bare Ir(111), ordered monolayer of the carboxylic acid C7HF5O2 (R-COOH → RCOO* + ½ H2, R = pentafluorophenyl), 2.62 molecules per nm², 1 per cell
functional: r2SCAN+rVV10 on rev-vdW-DF2 geometries
remark: not checked against measurements
work function of the surface without the monolayer: 5.64 eV